Within DFT-LDA, Pt<sub>6</sub>TiHf<sub>3</sub> (space group Amm2) (remark: doubtful: it includes the strain energy of another functional's geometry) is found to have a formation energy per atom of -1.02 eV/atom.